Simulation summary

[HSE06] orthorhombic AlHf2Zr3 (Amm2) (remark: doubtful: it includes the strain energy of another functional's geometry): energy of mixing from Hf5Al and Zr5Al in the P-62m structure = 2.284 meV/atom